NdEr3S6 [#11], H in an interstitial position, at the chemical potential limit most favorable to the defect
functional: r²SCAN with HSE06 band edges
defect formation enthalpy with the Fermi energy at midgap: 1.11 eV